DFT results

Crystal  Space group  Functional  In 5p PDOS per atom integrated over occupied states  In 5p-band center vs. EF (occupied states) [eV]
Y3Cu8In  R3m  DFT-r2SCAN  2.7  -2.88